Computed values

At the r2SCAN meta-GGA level, La3RhAl3Si2 in #189 shows an Im ε_inter at ħω = 0.5 eV of 7.6, an Im ε_inter at ħω = 0.75 eV of 19, an Im ε_inter at ħω = 1 eV of 21, an Im ε_inter at ħω = 1.25 eV of 19, an Im ε_inter at ħω = 1.5 eV of 26 and an Im ε_inter at ħω = 2 eV of 25.

At the r2SCAN meta-GGA level, Ni4PtCu in #65 shows a product of resistivity and electron mean free path along the least favourable axis of 8.09 ×10⁻¹⁶ Ω m² and a degree of spin polarization of the current of 52 %.

At the r2SCAN meta-GGA level, Li2HgZrF8 in I-4 shows a heat of formation of -3.2 eV/atom.

According to r2SCAN meta-GGA, Y2NiPtBi2 in #6 has a heat of formation of -1.0 eV/atom.

At the r2SCAN meta-GGA level, Sr2CuAu4Si3 in #115 shows a perceptual lightness L* of 78, a CIELAB a* of 1, a yellowness (b*) of -4 and a CIE 1976 a,b chroma of 4.

At the r²SCAN+rVV10 level, CsAg2I3 in #62 shows an energy offset between the first and second valence bands of 0.00 eV.

According to r2SCAN meta-GGA, Sc3Mg3PdAu2 in P-62m has an Im ε_inter at ħω = 0.5 eV of 69, an Im ε_inter at ħω = 0.75 eV of 49, an Im ε_inter at ħω = 1 eV of 34, an Im ε_inter at ħω = 1.25 eV of 23, an Im ε_inter at ħω = 1.5 eV of 27 and an Im ε_inter at ħω = 2 eV of 13.

According to r²SCAN+rVV10, Na3CePa2Te6 in C2/m has an average partial charge on sodium by Bader partitioning of 0.85 e, an average partial charge on cerium by Bader partitioning of 1.60 e, an average partial charge on protactinium by Bader partitioning of 1.78 e and an average partial charge on tellurium by Bader partitioning of -1.29 e.

According to r2SCAN meta-GGA, MgCu3 in #194 has a perceptual lightness L* of 90, a CIELAB a* of 2, a yellowness (b*) of 9 and a CIE 1976 a,b chroma of 10.

At the r2SCAN meta-GGA level, Zr5RuSb2 in #140 shows an ε′(633 nm) of 4.3 and an ε″(633 nm) of 15.

According to r2SCAN meta-GGA, ZrPtSn in #186 has a R at λ = 450 nm of 47 %, a R at λ = 550 nm of 53 %, a R at λ = 633 nm of 51 % and a R at λ = 650 nm of 50 %.

According to r2SCAN meta-GGA, Ti3Ga7 in #12 has a G-modulus of 66.8 GPa, an E-modulus of 168 GPa, a Poisson's ratio of 0.25, a density of 6.81 g/cm3, a bulk modulus of elasticity of 113 GPa and an A_U of 0.14.

At the r²SCAN+rVV10 level, K3Tl2PaSe6 in #12 shows an Im ε_inter at ħω = 0.5 eV of 8.9, an Im ε_inter at ħω = 0.75 eV of 0.52, an Im ε_inter at ħω = 1 eV of 0.82, an Im ε_inter at ħω = 1.25 eV of 2.7, an Im ε_inter at ħω = 1.5 eV of 3.5 and an Im ε_inter at ħω = 2 eV of 4.5.

At the r2SCAN meta-GGA level, PdGeTe in #29 shows a Pd–Ge nearest-neighbor distance of 2.52 angstrom and a Ge–Te nearest-neighbor distance of 2.69 angstrom.

According to r2SCAN meta-GGA, La4FeRu3As4O4 in P-42m has a magnetic moment per atom of 0.1 Bohr magnetons per atom.

According to r2SCAN meta-GGA, Rh2AuGe4 in R-3m has a principal EFG component V_zz at the Rh site of -3.15 ×10²¹ V/m² and an asymmetry parameter η of the Rh EFG tensor of 0.00.